DFT results

Formula  Space group  Method  E_exfol [meV/Å^2]  Exfoliation energy per unit area without the van der Waals term [meV/Å^2]
rhombohedral Nb₂Se₄Tl₃  No. 160  r²SCAN+rVV10  37.2  18.9